At the r²SCAN+rVV10 level, a B atom (bonded to 3 Cl, and to 3 Co of the surface) of intact adsorbed BCl3 on bare Co(0001) surface (coverage 1.19 per nm²) (remark: at best metastable, as a reacted form is lower) shows a d_B-Cl of 1.90 Å, a length of the shortest bond from boron to surface cobalt of 2.20 Å, a length of the longest bond from boron to surface cobalt of 2.23 Å and a Δz above the uppermost heavy atom of the adsorbate-free surface of 1.8 Å.